Computed values

| Formula | Case | Method | Remark | Result |
|---|---|---|---|---|
| t-ZrO₂ (001) slab in vacuum (P42/nmc, 6 cation layers) | indexed on a 3.6 × 3.6 × 5.2 Å cell, with 2 × (O replaced by NH) on each face per 26 Å² cell | r²SCAN+rVV10 | not checked against measurements; the bare film is only metastable | total-energy change per substitution of NH for O on the bare film, with uptake of NH₃ and release of H₂O (negative when energetically favoured) 1.147 eV |
| unsupported 6-cation-layer HfO₂ (100) slab cleaved from the antipolar Pbca phase | indexed on a 10.0 × 5.2 × 5.0 Å cell, with 1 H2O taken up on each face per 26 Å² cell | PBEsol on r²SCAN+rVV10 geometries | the same calculation in r2SCAN+rVV10 missed its lab check; the bare film is only metastable | [E(slab + n H₂O) − E(bare slab) − n E(H₂O)]/n -1.914 eV |